Simulation summary

A 2D sheet of BiSbSeTe2 (ΔL/L0 = +3.2% along the in-plane direction orthogonal to a shortest lattice vector, other dimensions clamped) was studied in RPBE+D3, where its mh* (harmonic average over directions) equals 0.522 mₑ, its E_strain equals 6.142 meV atom⁻¹ and its σ2D (uniaxial, tensile positive) equals 2.005 N/m.